Calculated properties

When H2S adsorbed on hydroxylated α-Al2O3(1-102), with 4.1 terminal OH and 4.1 bridging OH per nm² (coverage 0.82 per nm², intact) is calculated with r2SCAN+rVV10 (remark: at best metastable, as a reacted form is lower in r2SCAN+rVV10), the minimum S-Al distance between adsorbate S and surface Al is 2.44 angstrom, the shortest hydrogen bond donated by the adsorbate's S-H group, H···O distance is 1.52 angstrom and the largest change in d(S–H) from the free to the adsorbed molecule is 0.085 angstrom.